Calculated properties

formula & space group & functional & result \\
\hline
Mg$_{2}$HgCdS$_{4}$ & #121 & r2SCAN & ab-plane effective electron mass 0.22 m_e; electron effective mass along the c axis 0.25 m_e \\
RbYMgTe3 & Cmcm & r²SCAN+rVV10 & electron effective mass along [100] 0.26 m_e; electron effective mass along the c axis 1.2 m_e; b-axis electron effective mass 1.2 m_e \\
TlCaCl$_{3}$ & #63 & r²SCAN+rVV10 & electron effective mass along [100] 0.57 m_e; b-axis electron effective mass 1.4 m_e; electron effective mass along the c axis 1.6 m_e \\
Cu3K2RbP2 & R-3m & r2SCAN & ab-plane effective electron mass 0.38 m_e; electron effective mass along the c axis 0.62 m_e \\
InCm$_{2}$SbO$_{7}$ & #74 & r2SCAN & b-axis electron effective mass 0.32 m_e; electron effective mass along the c axis 0.33 m_e; electron effective mass along [100] 0.34 m_e \\
Ti$_{2}$Pd$_{2}$InSb & #122 & r2SCAN & ab-plane effective electron mass 1.2 m_e; electron effective mass along the c axis 1.0 m_e \\
SrTe$_{2}$ & #62 & r²SCAN+rVV10 & b-axis electron effective mass 0.25 m_e; electron effective mass along [100] 0.48 m_e; electron effective mass along the c axis 2.2 m_e \\
HgH$_{4}$TeO$_{6}$ & #33 & r²SCAN+rVV10 & b-axis electron effective mass 0.38 m_e; electron effective mass along [100] 0.56 m_e; electron effective mass along the c axis 0.58 m_e \\